DFT results

ZrNb5N6 (space group R32) by PBEsol => electrical resistivity at 300 K 23.9 μΩ·cm
trigonal BaSi2 (space group P-3m1) by PBEsol => electrical resistivity at 300 K 26.9 μΩ·cm
V4C2PS (space group P-6m2, hexagonal) by PBEsol => electrical resistivity at 300 K 29.7 μΩ·cm
MgTaCu2 (space group P4/mmm, tetragonal) by r2SCAN => electrical resistivity at 300 K 15.2 μΩ·cm